Within AM05, the Ru (11-20) surface in R-3m (5.4 Å thick) (remark: doubtful: it includes the strain energy of another functional's geometry) is found to have a surface energy per unit area of 3.67 J m⁻².
Within PET-MAD-S 1.6 (machine-learned potential), a (0001)-oriented surface of Ag-Sn compound Ag3Sn in P63/mmc (9.5 Å thick) is found to have a surface energy per unit area of 0.72 J m⁻².
The (10-11) surface of CdO in P63/mmc (8.2 Å film) was studied in MACE-MPA-0 (machine-learned potential), where its surface energy per unit area equals 0.76 J m⁻². Experiment gives CdO (Fm-3m) a mean surface energy of 0.5 J/m² (rough surface enthalpy from heat of dissolution of powder, heat of solution calorimetry).
Within DFT-HSE06, a (110)-oriented surface of tantalum tin oxide Ta2SnO6 in C2/m (3.5 Å thick) (remark: doubtful: the cell's symmetry or starting geometry may have kept it from a lower structure) is found to have a surface energy per unit area of 0.62 J m⁻².
Within DFT (LDA), the CdHgSeTe (110) surface in Pmc21 (7.7 Å thick) (remark: doubtful: it includes the strain energy of another functional's geometry) is found to have a surface energy per unit area of 0.26 J m⁻².
Within r²SCAN+SOC, the (100) surface of Hf4NbC5 in I4/m (10.8 Å film) (remark: doubtful: it includes the strain energy of another functional's geometry) is found to have a surface energy per unit area of 2.53 J m⁻².
Within PET-OMat-S (machine-learned potential), the (001) surface of LaIr4Ge6 in I-42m (8.9 Å film) is found to have a surface energy per unit area of 1.04 J m⁻².
The (110) surface of MoAl4 in I4/m (9.3 Å film) was studied in DFT-HSE06 (remark: doubtful: it includes the strain energy of another functional's geometry), where its surface energy per unit area equals 1.74 J m⁻².
the SrAg2SbAs (100) surface in P4/nmm (4.6 Å thick) was studied in DFT-r2SCAN, where its surface energy per unit area equals 0.57 J m⁻².
A (0001)-oriented surface of Ti-V-Mo compound Ti2VMo2 in R-3m (4.5 Å thick) was studied in DFT-HSE06 (remark: doubtful: it includes the strain energy of another functional's geometry), where its surface energy per unit area equals 2.26 J m⁻².
Within optB88-vdW, a (001)-oriented surface of La-Ir-Zn compound LaIrZn in Pnma (12.3 Å thick) (remark: doubtful: it includes the strain energy of another functional's geometry) is found to have a surface energy per unit area of 1.31 J m⁻².
The (10-10) surface of Sc2ZnAl3 in P63/mmc (4.6 Å film) was studied in HISS (remark: doubtful: it includes the strain energy of another functional's geometry), where its surface energy per unit area equals 1.41 J m⁻².